First-principles data

gas-phase reaction NbF5(thf) → NbF5 + THF, thf: tetrahydrofuran | PBE0-D3(BJ) (remark: not checked against measurements) | DH_298 (bond dissociation enthalpy) 100.8 kJ/mol | ΔS_rxn at 298 K and 1 bar 164 J/(mol K)
surface reaction WO₂Cl₂(ads) + B(ads) → WO₂Cl(ads) + BCl(ads) on W(110) | optB88-vdW//rev-vdW-DF2 (remark: the same calculation in rev-vdW-DF2 missed its lab check; a pose with a barely broken bond is lower) | activation energy E_a (reference: reactants adsorbed separately) 0.49 eV
Ta(NH₃)Cl* → TaCl* + NH₃* on TaN(101̄1) (ε phase, N-term.) | rev-vdW-DF2 (remark: this method missed its lab check) | barrier height from the adsorbed reactant to the transition state 0.52 eV
a-In–Ga–Zn–O with cation ratio In:Ga:Zn = 4:2:3, O atom (neighbours Zn at 2.00 Å (which has 4 O), Zn at 2.04 Å (4 O), Zn at 2.05 Å (4 O), In at 2.11 Å (4 O)), pristine, quenched model 4, 1 eV broadening, energies calibrated against the measured ZnO peak | r²SCAN with half a core hole (remark: such values missed their lab check; a learned potential made the glass) | oxygen K-edge XAS onset (0.25 Mb cross-section threshold) 531.37 eV | intensity-weighted mean energy of the O K-edge absorption (528–548 eV) 538.51 eV | E_peak (O K-edge XAS, peak 1 of 2) 532.6 eV | absorption peak position E_peak at the O K edge (peak 2 of 2) 537.9 eV
amorphous-phase InGaZnO₄, Zn atom (with a share of the trapped electrons; neighbours O at 1.94, 2.14 and 2.19 Å; nearest metal In at 2.58 Å; 3.68 Å from the defect) at interstitial H (charge -1; as a hydroxyl; nearest metals Ga at 2.5 Å, Ga at 2.5 Å, Zn at 2.6 Å, Zn at 3.0 Å and In at 3.3 Å) | r²SCAN ΔSCF (remark: not checked against measurements; a learned potential made the glass; it may ionize in a larger cell; metals trap two of the electrons, and in HSE06 such forms are almost never as stable as charge +1; includes a lasting rearrangement of the glass; without the cell's charged background, about 0.2 eV higher per unit of positive charge) | Zn 2p core-level shift (CLS) from the mean Zn binding energy in the pristine film -0.40 eV
gas-phase ion-pair dissociation e⁻ + FNO → NF⁺ + O⁻ + e⁻ | CCSD(T)//ωB97X-D3(BJ) (remark: not checked against measurements) | thermodynamic energy threshold E_thr at 0 K 16.54 eV
clean Ru(0001), reaction C2H5S* + H2 → EtSH + H* at a full inhibitor layer of ethanethiol (bound by EtSH → C2H5S* + ½ H2; 6.3 per nm²), 1.57 nm² slab cell, gas phase at 10 Pa | transition-state theory on rev-vdW-DF2//r²SCAN+rVV10 (remark: r2SCAN+rVV10 missed its lab check on layers' densities and losses; a lower path may exist; the loss may only thin the layer) | log10 of the net rate per site in s⁻¹ at 150 °C, for this reaction in the absence of competing ones -6.4 | log10 of the net rate per site in s⁻¹ at 250 °C, for this reaction in the absence of competing ones -4.5 | log10 of the net rate per site in s⁻¹ at 350 °C, for this reaction in the absence of competing ones -3.2 | log10 of the net rate per site in s⁻¹ at 450 °C, for this reaction in the absence of competing ones -2.3
clean (100)-oriented TiN surface, reaction RuCp2 → C10H9Ru* + H* (by C-H scission, with the H going to the surface's N; RuCp2 = bis(cyclopentadienyl)ruthenium) at a full inhibitor layer of pyridine (bound by pyridine → C5H4N* + ½ H2; 4.5 per nm²), less one molecule per cell,, in-plane cell area 1.78 nm² | rev-vdW-DF2//r²SCAN+rVV10 (remark: not checked against measurements; other bonds change too; the inhibitors move aside, over an unknown barrier) | E(adsorbed products) − E(separated reactants) 1.60 eV